formula; case; method; remark; result
bare Mo(110); "surface Mo atom (bonded to 10 Mo, and to N of the adsorbate; 0.1 Å above the adsorbate-free surface's top heavy atom; one of 4 alike) beside the adsorbed product of the step N2H4 → NH2* + NH2* (N2H4 dissociates at its N-N bond), coverage 0.89 per nm²"; PBEsol ΔSCF on r2SCAN+rVV10 geometries; the product may have lower forms; "core-level Mo 3d5/2 binding energy (from the Fermi level, calibrated to one measured line) 227.74 eV; core-level Mo 3d5/2 binding-energy shift (relative to the substrate's own line) -0.16 eV"
Si; substitutional tellurium atom adjacent to nitrogen in an interstitial position (Te_Si–N_i), charge +1, Cs symmetry, local vibrational mode: the highest of 3; PBEsol at r2SCAN's lattice; -; harmonic wavenumber (64-site cell, one k-point) 1015 cm-1